formula & space group & case & theory & electron affinity [eV] \\
\hline
hexagonal trisodium bismuthide & P6$_3$/mmc, hexagonal & (0001) slab, film 9.6 angstroms in thickness & DFT (LDA) & 2.41 \\